Calculated properties

(102) KCd2Sb2 surface (space group P4/nmm, #129) by r2SCAN+rVV10 => surface energy γ 0.50 J/m^2
(012) Pd7Se2 surface (space group P21/c, #14) by the study of adsorption in HSE06 (starting from r2SCAN's structures) => energy of oxygen adsorption with the Heyd–Scuseria–Ernzerhof (HSE06) functional 2.45 eV
(001) NbPd6Ag surface (space group P4/mmm, #123) by RPBE => RPBE-calculated hydrogen adsorption energy ΔE_H* -0.34 eV
Bi3SbTe6 (space group R-3m) by r2SCAN+D4 => cell volume per atom 34.9 Å³/atom